Within DFT (r2SCAN), Tl2F3 (space group C2/m, monoclinic) is found to have a 6s orbital population per Tl atom (occupied states) of 1.4, a Tl 6s-band center vs. VBM (occupied states) of -2.96 eV, a 6p orbital population per Tl atom (occupied states) of 0.6, a Tl 6p-band center vs. VBM (occupied states) of -2.92 eV, a 2p orbital population per F atom (occupied states) of 5.6 and a F 2p-band center vs. VBM (occupied states) of -2.80 eV.
Within DFT (r2SCAN), Sr2AgP2O8 (space group C2/m, monoclinic) is found to have a 4d orbital population per Ag atom (occupied states) of 9.4, an Ag 4d-band center vs. VBM (occupied states) of -3.31 eV, a 3p orbital population per P atom (occupied states) of 1.0, a P 3p-band center vs. VBM (occupied states) of -5.48 eV, a 2p orbital population per O atom (occupied states) of 5.1 and an O 2p-band center vs. VBM (occupied states) of -3.31 eV.
Within DFT (r2SCAN), Cu2Pd2Ti3As4 (space group Pm, monoclinic) is found to have a 4s orbital population per As atom (occupied states) of 1.6, an occupied As 4s band centre relative to E_F of -12.17 eV, a 4p orbital population per As atom (occupied states) of 3.9 and an occupied As 4p band centre relative to E_F of -4.26 eV.
Within DFT (r2SCAN), AlIr5Sc2B2 (space group P4/mbm, tetragonal) is found to have a 3d orbital population per Sc atom (occupied states) of 1.8, an occupied Sc 3d band centre relative to E_F of -3.18 eV, a 5d orbital population per Ir atom (occupied states) of 7.9, an occupied Ir 5d band centre relative to E_F of -3.80 eV, a 3p orbital population per Al atom (occupied states) of 2.4 and an occupied Al 3p band centre relative to E_F of -4.42 eV.
Within r²SCAN+rVV10, C9H13AgBr2N4S (space group P-1, triclinic) is found to have a 4d orbital population per Ag atom (occupied states) of 9.9, an Ag 4d-band center vs. VBM (occupied states) of -2.24 eV, a 2p orbital population per C atom (occupied states) of 2.7, a C 2p-band center vs. VBM (occupied states) of -6.35 eV, a 2p orbital population per N atom (occupied states) of 2.9 and a N 2p-band center vs. VBM (occupied states) of -6.74 eV.
BaAgIn2Sn (space group Imm2) was studied in DFT (r2SCAN), where its 5p orbital population per In atom (occupied states) equals 2.4, its occupied In 5p band centre relative to E_F equals -2.89 eV, its 5s orbital population per Sn atom (occupied states) equals 1.4, its occupied Sn 5s band centre relative to E_F equals -7.56 eV, its 5p orbital population per Sn atom (occupied states) equals 3.2 and its occupied Sn 5p band centre relative to E_F equals -2.49 eV.
SnIn6Ag (space group P-1, triclinic) was studied in DFT (r2SCAN), where its 4d orbital population per Ag atom (occupied states) equals 9.7, its occupied Ag 4d band centre relative to E_F equals -5.45 eV, its 5s orbital population per In atom (occupied states) equals 1.3, its occupied In 5s band centre relative to E_F equals -5.02 eV, its 5p orbital population per In atom (occupied states) equals 1.8 and its occupied In 5p band centre relative to E_F equals -3.17 eV.
Tl3SbS4 (space group P-1) was studied in r²SCAN+rVV10, where its 3p orbital population per S atom (occupied states) equals 4.6 and its S 3p-band center vs. VBM (occupied states) equals -2.09 eV.
UPa3Rb4Se8 (space group R-3m, rhombohedral) was studied in r²SCAN+rVV10, where its 5f orbital population per U atom (occupied states) equals 3.1, its occupied U 5f band centre relative to E_F equals -0.87 eV, its 4p orbital population per Se atom (occupied states) equals 4.6 and its occupied Se 4p band centre relative to E_F equals -3.79 eV.
MgInSn (space group P2/m) was studied in DFT (r2SCAN), where its 5p orbital population per Sn atom (occupied states) equals 2.9 and its occupied Sn 5p band centre relative to E_F equals -2.90 eV.
Within r²SCAN+rVV10, TmAgTe2 (space group P-421m) is found to have a 4d orbital population per Ag atom (occupied states) of 9.9, an Ag 4d-band center vs. VBM (occupied states) of -4.22 eV, a 5d orbital population per Tm atom (occupied states) of 1.9, a 5s orbital population per Te atom (occupied states) of 1.7, a Te 5s-band center vs. VBM (occupied states) of -11.22 eV and a 5p orbital population per Te atom (occupied states) of 4.6.
BiYLaO2 (space group I4mm, tetragonal) was studied in DFT (r2SCAN), where its 6s orbital population per Bi atom (occupied states) equals 1.8, its occupied Bi 6s band centre relative to E_F equals -10.46 eV, its 6p orbital population per Bi atom (occupied states) equals 3.7, its occupied Bi 6p band centre relative to E_F equals -1.78 eV, its 2p orbital population per O atom (occupied states) equals 4.8 and its occupied O 2p band centre relative to E_F equals -4.53 eV.
Sn2Ni7GeAs2 (space group I4/mmm, tetragonal) was studied in DFT (r2SCAN), where its 3d orbital population per Ni atom (occupied states) equals 8.9, its occupied Ni 3d band centre relative to E_F equals -2.15 eV, its 5s orbital population per Sn atom (occupied states) equals 1.6, its occupied Sn 5s band centre relative to E_F equals -7.22 eV, its 5p orbital population per Sn atom (occupied states) equals 2.6 and its occupied Sn 5p band centre relative to E_F equals -3.36 eV.
ScAuO2 (space group P63/mmc, hexagonal) was studied in DFT (r2SCAN), where its 5d orbital population per Au atom (occupied states) equals 9.5, its Au 5d-band center vs. VBM (occupied states) equals -2.85 eV, its 3d orbital population per Sc atom (occupied states) equals 1.2, its Sc 3d-band center vs. VBM (occupied states) equals -4.41 eV, its 2p orbital population per O atom (occupied states) equals 5.0 and its O 2p-band center vs. VBM (occupied states) equals -4.24 eV.
Within DFT (r2SCAN), KPa(PO4)2 (space group P-3) is found to have a 3p orbital population per P atom (occupied states) of 1.0, a P 3p-band center vs. VBM (occupied states) of -4.70 eV, a 2p orbital population per O atom (occupied states) of 4.8 and an O 2p-band center vs. VBM (occupied states) of -2.60 eV.
Within r²SCAN+rVV10, InY3Tl4S8 (space group R-3m, rhombohedral) is found to have a 6s orbital population per Tl atom (occupied states) of 1.9, a Tl 6s-band center vs. VBM (occupied states) of -4.63 eV, a 6p orbital population per Tl atom (occupied states) of 0.9, a 4d orbital population per Y atom (occupied states) of 1.7, a 5s orbital population per In atom (occupied states) of 0.9 and an In 5s-band center vs. VBM (occupied states) of -6.53 eV.